| Formula | Space group | System | Theory | Calculated bandgap [eV] |
|---|---|---|---|---|
| GaAlN2 | Cm | +2% biaxial strain in the (010) plane | HSE06@PBE | 3.72 |